Q: What does r2SCAN on HSE06 geometries give for a substitutional Sc impurity at the Ga site neighboring a substitutional Mn impurity at the Ga site in wurtzite gallium mononitride in P6$_3$mc, No. 186 (charge +2, spin 1, about Cs symmetry, nucleus: Ga with 4 N at 1.92 to 2.04 Å, 3.2 Å from the atom with the most spin, mean of 2 alike)?
A: The quadrupole coupling eQVzz/h of ⁶⁹Ga is 27.3 MHz and the net spin on the atom (in its Voronoi cell) is 0.009 electrons.

Q: What does HSE06 give for a substitutional Mg impurity at the Ga site neighboring a substitutional In impurity at the Ga site in monoclinic gallia (charge +1, spin 1, on the Ga site with 6 O at a mean 2.00 Å and the Ga site with 6 O at a mean 2.00 Å, about C1 symmetry, nucleus: Ga with 6 O at 1.92 to 2.12 Å, 2.12 Å from the atom with the most spin)?
A: The quadrupole coupling eQVzz/h of ⁶⁹Ga is 22.3 MHz, the field-gradient asymmetry η is 0.10, the net spin on the atom (in its Voronoi cell) is -0.006 electrons, the net s spin on the atom (in its PAW sphere) is -0.002 electrons and the net p spin on the atom (in its PAW sphere) is -0.005 electrons.